First-principles data

Within GGA-PBE, CoPtGeSi [Pmm2] is found to have a volume of 13.9 Å³ per atom.